Calculated properties

Crystal & Space group & Case & Functional & Remark & Transverse strain (along [-12-10], at 2.5% tensile strain) [%] \\
\hline
germanium telluride & #160 & polar rhombohedral structure, in tension along [10-10], other stresses relaxed & r2SCAN meta-GGA & past the peak, where the crystal may have given way & -0.9 \\